1. TiPo [P6_3/mmc], (10-10) face, 9.7 Å thin film: rev-vdW-DF2 density of states within about 0.2 eV of the Fermi level 1.281 states/eV per atom
2. B3 AlSb, boron on the aluminum site, substituted fraction x = 1/27: DFT (LDA) (remark: doubtful: it includes the strain energy of another functional's geometry) substitution energy 2.03 eV
3. WPtCu [P4/nmm], (100) face, 4.1 Å thin film: DFT (LDA) density of states within about 0.2 eV of the Fermi level 0.833 states/eV per atom
4. ordered GaAs0.375Sb0.625 [P1], neutral arsenic vacancy (site 1 of 3), 32-atom supercell, referenced to the pure elements: PET-MAD-S 1.6 (machine-learned potential) defect formation energy 3.24 eV
5. Ta15Ru [Pm-3m], neutral tantalum vacancy (site 4 of 4), supercell of 32 atoms: SG4 density of states within about 0.4 eV of the Fermi level 1.125 states/eV per atom
6. MnFe4 [R-3m], (0001) face, 4.0 Å thin film: DFT-PBEsol work function 4.12 eV
7. EuCdSn [P63mc], (10-10) surface, 12.7 Å film: DFT-PBEsol net moment 2.37 μB/atom
8. Ta2Pt [I4/mcm], (100) surface, 12.7 Å film: EAM (force field) surface energy 1.97 J/m2
9. CoNi2Se4 [C2/m], (010) surface, 3.6 Å film: DFT-HSE06 (remark: doubtful: it includes the strain energy of another functional's geometry) surface energy 0.51 J/m2
10. AlBN2 [R3m], neutral B-on-Al antisite, 52-atom cell: DFT-HSE06 mean outward shift of the defect site's first shell of neighbours -0.195 Å, largest shift of a host atom 0.197 Å
11. Pd5Al2 [C2/c]: DFT-HSE06 calculated band gap 0.00 eV
12. MoBiO4 [Pnc2], (010) face, 8.1 Å thin film: DFT (LDA) ionization energy 4.82 eV
13. K2HTiF7 [P21/m], S substituting for F (site 2 of 5), 1 in 28: DFT-r2SCAN net spin moment of the cell 1 μB
14. Rh3Pt5 [I4/mmm]: r²SCAN+SOC density of states within about 0.4 eV of the Fermi level 1.457 states/eV per atom
15. YMnFeSi2 [I-4m2]: PET-OMat-S (machine-learned potential) (remark: without LO-TO splitting) top optical phonon 397 cm-1
16. Ca2ScPd4Ge3 [P-4m2]: DFT-r2SCAN density of states within about 0.4 eV of the Fermi level 0.535 states/eV per atom
17. VNbO4 [Pbcn]: PET-OMat-S (machine-learned potential) shear modulus (Hill average) 90.62 GPa, Young's modulus (Hill average) 237.4 GPa, Poisson's ratio (Hill average) 0.310, longitudinal speed of sound in a polycrystal 8.052 km/s, transverse speed of sound in a polycrystal 4.227 km/s, elastic Debye temperature 626.4 K
18. ZrS2 [Fd-3m], (001) face, 7.7 Å thin film: DFT (LDA) (remark: doubtful: it includes the strain energy of another functional's geometry) surface energy 0.67 J/m2
19. BaCaCu2Si2 [P-3m1], (11-20) face, 6.1 Å thin film: DFT-PBEsol work function 3.15 eV
20. double perovskite Ba2MgMoO6: DFT-r2SCAN energy of formation -2.94 eV/atom
21. CoNi [P-6m2], (11-20) face, 6.1 Å thin film: DFT-PBEsol work function 4.57 eV
22. GdSn3 [P4/mmm]: DFT-PBEsol density of states within about 0.4 eV of the Fermi level 0.852 states/eV per atom, largest spin moment on one atom 6.952 μB
23. EuRu2Si2 [I4/mmm]: DFT-HSE06 calculated band gap 0.00 eV
24. SrRuPb2O6 [P2_1/c], (001) face, 12.4 Å thin film: DFT-PBEsol net moment 0.11 μB/atom